trigonal Sc3C2F(11-20) (P-3m1, #164), 9.9 Å thick by DFT-PBEsol → electron affinity 2.87 eV
beta-RuP4 (P-1), (001) surface, 11.7 Å film by DFT (LDA) → electron affinity 4.98 eV
orthorhombic Sr2PdO3(001) (Immm, #71), 19.1 Å thick by DFT-PBE → electron affinity 2.54 eV
tetragonal Al3PAs2(100) (I-4m2, #119), 5.9 Å thick by DFT-r2SCAN → electron affinity 5.10 eV